Compound	Space group	System	Method	Remark	Harmonic average of the effective mass of holes over crystal directions [m_e]
PbBeZn2Te4	P3m1, no. 156	-	GLLB-SC	-	0.367
BaMg2P2O8	P-3	-2% biaxial strain in the (0001) plane	TASK	doubtful	5.454
TlZn2I5	C2	-	HSE06	doubtful	1.977
Lu2Si2Se7	C2/m, no. 12	-	vdW-DF-C09	-	0.508
ordered GeS0.2Te0.8	Imm2, no. 44	-	PBEsol	doubtful: the gap is so narrow that the bands may be inverted	0.096
Sr2PbS3	Immm, no. 71	-	optB88-vdW	-	0.466
In4Al3P2As5	R3m, no. 160	-	r2SCAN	-	0.213
Mg3Cd2ZnSe6	P3m1	-	GLLB-SC	-	0.509